First-principles data

With r2SCAN+U, we obtain for La7Ni8InO16(O2)8 in P1 a bulk modulus B_0 of 95 GPa.